Computed values

DFT (PBEsol) run on RuO₂ (ruthenia) (#136), under uniaxial strain of +0.5% in the [110] direction finished: density of states within about 0.2 eV of the Fermi energy = 0.572 states/eV per atom, unscreened plasma energy averaged over polarisation directions = 3.662 eV, directionally averaged resistivity–mean free path product = 11.61 10⁻¹⁶ Ω m², elastic strain energy = 0.381 meV per atom, uniaxial tensile stress (negative in compression) = 2.232 GPa; vs measured: unstrained RuO2 (P42/mnm): plasma energy = 5.22 eV (Drude term of Drude-Lorentz fit, bulk)
WC run on alpha-ditantalum carbide finished: density of states within about 0.2 eV of the Fermi energy = 0.234 states/eV per atom